La<sub>2</sub>Ni<sub>16</sub>Al (R3m); r²SCAN; mean Bader basin volume (La) 19.0 Å³; mean Bader basin volume (Ni) 12.5 Å³; mean Bader basin volume (Al) 6.1 Å³
C<sub>18</sub>H<sub>20</sub>Li<sub>2</sub>O<sub>12</sub> (P-1); r2SCAN+rVV10; mean Bader basin volume (Li) 3.0 Å³; mean Bader basin volume (H) 4.6 Å³; mean Bader basin volume (C) 8.6 Å³; mean Bader basin volume (O) 17.3 Å³
Ho<sub>4</sub>FeGa<sub>12</sub> (Im-3m); r²SCAN; mean Bader basin volume (Ho) 16.1 Å³; mean Bader basin volume (Fe) 14.6 Å³; mean Bader basin volume (Ga) 19.0 Å³
Fe<sub>3</sub>Rh<sub>4</sub>Ir<sub>2</sub> (C2/m); r²SCAN; mean Bader basin volume (Fe) 10.0 Å³; mean Bader basin volume (Rh) 14.7 Å³; mean Bader basin volume (Ir) 16.1 Å³
C<sub>12</sub>H<sub>7</sub>NO<sub>3</sub> (P-1); r2SCAN+rVV10; mean Bader basin volume (C) 10.0 Å³; mean Bader basin volume (H) 6.1 Å³; mean Bader basin volume (O) 15.9 Å³; mean Bader basin volume (N) 7.2 Å³
CH<sub>7</sub>NO (Pbca); r2SCAN+rVV10; mean Bader basin volume (C) 9.1 Å³; mean Bader basin volume (H) 4.5 Å³; mean Bader basin volume (O) 15.1 Å³; mean Bader basin volume (N) 17.8 Å³
Ti3MoZn2 (Cmmm); r²SCAN; mean Bader basin volume (Ti) 11.3 Å³; mean Bader basin volume (Mo) 22.1 Å³; mean Bader basin volume (Zn) 18.5 Å³
YMg<sub>4</sub>Ru (Cmmm); r²SCAN; mean Bader basin volume (Y) 17.2 Å³; mean Bader basin volume (Mg) 16.6 Å³; mean Bader basin volume (Ru) 45.7 Å³
CaZn2 (P6/mmm); r²SCAN; mean Bader basin volume (Ca) 14.6 Å³; mean Bader basin volume (Zn) 24.9 Å³
CaRh<sub>2</sub>Al<sub>3</sub> (Cmcm); r²SCAN; mean Bader basin volume (Ca) 14.9 Å³; mean Bader basin volume (Rh) 30.5 Å³; mean Bader basin volume (Al) 10.8 Å³
Sr<sub>3</sub>Pd<sub>2</sub>Au<sub>2</sub>Ge<sub>4</sub> (Immm); r²SCAN; mean Bader basin volume (Sr) 19.0 Å³; mean Bader basin volume (Pd) 21.1 Å³; mean Bader basin volume (Au) 30.5 Å³; mean Bader basin volume (Ge) 22.4 Å³
K<sub>2</sub>Co<sub>3</sub>AcF<sub>12</sub> (R-3); r2SCAN+U; mean Bader basin volume (K) 22.1 Å³; mean Bader basin volume (Co) 8.4 Å³; mean Bader basin volume (Ac) 19.5 Å³; mean Bader basin volume (F) 15.0 Å³
LiRaZr<sub>2</sub>F<sub>11</sub> (I4/m); r²SCAN; mean Bader basin volume (Li) 3.3 Å³; mean Bader basin volume (Ra) 27.0 Å³; mean Bader basin volume (Zr) 9.2 Å³; mean Bader basin volume (F) 13.3 Å³
LaNiRhGaSb (P4/nmm); r²SCAN; mean Bader basin volume (La) 21.4 Å³; mean Bader basin volume (Ni) 16.4 Å³; mean Bader basin volume (Rh) 19.6 Å³; mean Bader basin volume (Ga) 16.9 Å³; mean Bader basin volume (Sb) 22.1 Å³
Sc<sub>4</sub>Pd<sub>3</sub>Ga<sub>16</sub> (P4/mmm); r²SCAN; mean Bader basin volume (Sc) 11.9 Å³; mean Bader basin volume (Pd) 19.5 Å³; mean Bader basin volume (Ga) 17.9 Å³
FeZnSb<sub>6</sub> (C2/m); r2SCAN+rVV10; mean Bader basin volume (Fe) 13.6 Å³; mean Bader basin volume (Zn) 15.8 Å³; mean Bader basin volume (Sb) 28.9 Å³
Hf<sub>2</sub>RhCu<sub>3</sub> (P4mm); r²SCAN; mean Bader basin volume (Hf) 13.4 Å³; mean Bader basin volume (Rh) 19.1 Å³; mean Bader basin volume (Cu) 15.1 Å³
Hf8C4N (R-3m); r²SCAN; mean Bader basin volume (Hf) 15.7 Å³; mean Bader basin volume (C) 14.0 Å³; mean Bader basin volume (N) 12.8 Å³
Ti<sub>5</sub>MoGa<sub>2</sub> (P-4m2); r²SCAN; mean Bader basin volume (Ti) 12.7 Å³; mean Bader basin volume (Mo) 21.9 Å³; mean Bader basin volume (Ga) 21.0 Å³
TiTa<sub>3</sub>O<sub>6</sub> (R-3); r2SCAN+U; mean Bader basin volume (Ti) 7.2 Å³; mean Bader basin volume (Ta) 12.1 Å³; mean Bader basin volume (O) 13.8 Å³
Sr<sub>4</sub>Ag<sub>3</sub>Al (Pmm2); r²SCAN; mean Bader basin volume (Sr) 24.0 Å³; mean Bader basin volume (Ag) 41.0 Å³; mean Bader basin volume (Al) 38.9 Å³
LaPdGa<sub>6</sub> (P4/mmm); r²SCAN; mean Bader basin volume (La) 23.1 Å³; mean Bader basin volume (Pd) 19.9 Å³; mean Bader basin volume (Ga) 18.2 Å³
Y<sub>2</sub>MgS<sub>3</sub> (I4/mmm); r²SCAN; mean Bader basin volume (Y) 15.2 Å³; mean Bader basin volume (Mg) 6.0 Å³; mean Bader basin volume (S) 28.2 Å³
Li<sub>4</sub>FeNbO<sub>6</sub> (C2); r2SCAN+U; mean Bader basin volume (Li) 3.0 Å³; mean Bader basin volume (Fe) 7.4 Å³; mean Bader basin volume (Nb) 8.7 Å³; mean Bader basin volume (O) 13.8 Å³
YInS<sub>2</sub> (R3m); r2SCAN+rVV10; mean Bader basin volume (Y) 14.3 Å³; mean Bader basin volume (In) 28.2 Å³; mean Bader basin volume (S) 29.7 Å³
C<sub>8</sub>H<sub>24</sub>FeGe<sub>4</sub>N<sub>2</sub>S<sub>10</sub> (I-4); r2SCAN+rVV10; mean Bader basin volume (N) 7.2 Å³; mean Bader basin volume (H) 5.9 Å³; mean Bader basin volume (Fe) 13.7 Å³; mean Bader basin volume (Ge) 13.1 Å³; mean Bader basin volume (C) 8.8 Å³; mean Bader basin volume (S) 32.9 Å³
LaPd<sub>6</sub>Te<sub>2</sub> (I4mm); r²SCAN; mean Bader basin volume (La) 18.0 Å³; mean Bader basin volume (Pd) 18.5 Å³; mean Bader basin volume (Te) 27.3 Å³
Ti2Ir6B (P4/mmm); r²SCAN; mean Bader basin volume (Ti) 8.9 Å³; mean Bader basin volume (Ir) 17.0 Å³; mean Bader basin volume (B) 4.6 Å³
Cs10Po4S (I4/m); r2SCAN+rVV10; mean Bader basin volume (Cs) 43.7 Å³; mean Bader basin volume (Po) 71.7 Å³; mean Bader basin volume (S) 46.7 Å³
Cr2Rh3Ir3 (Pmmm); r²SCAN; mean Bader basin volume (Cr) 9.1 Å³; mean Bader basin volume (Rh) 14.1 Å³; mean Bader basin volume (Ir) 16.1 Å³
CaPtIn<sub>6</sub> (P4/mmm); r²SCAN; mean Bader basin volume (Ca) 17.3 Å³; mean Bader basin volume (Pt) 25.6 Å³; mean Bader basin volume (In) 26.6 Å³
Zr<sub>2</sub>TaGa<sub>2</sub> (P4/mbm); r²SCAN; mean Bader basin volume (Zr) 15.2 Å³; mean Bader basin volume (Ta) 22.5 Å³; mean Bader basin volume (Ga) 20.2 Å³